Simulation summary

clean (100)-oriented TiN surface, H2 adsorbed on a full inhibitor layer of benzotriazole (bound by benzotriazole → C6H4N3* + ½ H2; 5.0 per nm²), 1.78 nm² cell, gas at 10 Pa by transition-state theory on optB88-vdW//r²SCAN+rVV10 (remark: r2SCAN+rVV10 missed its lab check on layers' densities and losses) → log10 of the equilibrium fractional coverage by the intact molecule at 250 °C, ignoring reactions -9.2
Cu(100) bearing 0.5 ML of fourfold-hollow Cl in a centred (2×2) arrangement, reaction Ru(tmm)(CO)3 → Ru(tmm)(CO)2* + CO* (and then CO leaves to the gas; Ru(tmm)(CO)3 = tricarbonyl(trimethylenemethane)ruthenium), 1.01 nm² cell by r²SCAN+rVV10 → Bader net atomic charge of the reacting Cu at the saddle point 0.69 e, Bader net atomic charge of the reacting Ru at the saddle point 0.75 e, Bader net atomic charge of the reacting C at the saddle point 1.06 e